DFT results

formula, case, functional, remark, d(O–Si) [Å], r(O_surf–Hf_ads) [Å]
α-cristobalite SiO2(101) with 4.9 single silanols per nm², "surface O atom (bonded to Si, and to Hf of the adsorbate; 0.3 Å below the adsorbate-free surface's top heavy atom) beside the adsorbed product of the step Hf-O-H* + Ti(OMe)4 → Hf-O-Ti(OMe)3* + MeOH (earlier: HfCl4 binds at O-H and loses Cl as HCl, then H2O replaces the grafted group's Cl with OH, releasing HCl (three times)), coverage 0.61 per nm²", r2SCAN+rVV10, the product may have lower forms, 1.60, 1.97